(100)-oriented Fe4Ge2Lu surface (P4_2/mnm), film thickness 7.0 Å by r2SCAN -> net magnetic moment μ 1.2 μB per atom
CoCuPt2 (P4/mmm) by r2SCAN -> net magnetic moment μ 0.7 μB per atom
IrNiO4 (P2/c) by HSE06 -> net magnetic moment μ 0.2 μB per atom
Co2BiO6 (P-31m) by r2SCAN -> net magnetic moment μ 0.2 μB per atom
(110)-oriented CrZn4 surface (I4/m), film thickness 4.2 Å by PBEsol -> net magnetic moment μ 0.6 μB per atom
(100)-oriented Cl5Fr2MoO surface (I4mm), film thickness 7.3 Å by r2SCAN+D3(BJ)-ATM -> net magnetic moment μ 0.1 μB per atom
(110)-oriented Al5Co2IrNi2 surface (P4mm), film thickness 6.1 Å by r2SCAN+rVV10 -> net magnetic moment μ 0.1 μB per atom
(100)-oriented GeMgV surface (P4/nmm), film thickness 5.7 Å by PBEsol -> net magnetic moment μ 0.2 μB per atom
PdCuBr6 (C2/m) by rVV10 -> net magnetic moment μ 0.1 μB per atom
BrClCo2Te2 (Pmm2) by r2SCAN+rVV10 -> net magnetic moment μ 0.0 μB per atom
(11-20)-oriented CoIrNiRh surface (R3m), film thickness 6.6 Å by HSE06 -> net magnetic moment μ 1.0 μB per atom
VTlF2 (R-3m), (11-20) surface, 6.5 Å film by r2SCAN+D3(BJ)-ATM -> net magnetic moment μ 0.8 μB per atom
(010)-oriented Co3Fe4Ni2Pt surface (Amm2), film thickness 5.4 Å by HISS -> net magnetic moment μ 2.0 μB per atom
U2Ni2Sn (P4/mbm) by LDA -> net magnetic moment μ 0.3 μB per atom
Cl3Cs2CuI3Mn (Fmm2) by PBEsol -> net magnetic moment μ 0.4 μB per atom
CoFe (Pm-3m), (110) surface, 7.9 Å film by r2SCAN -> net magnetic moment μ 2.4 μB per atom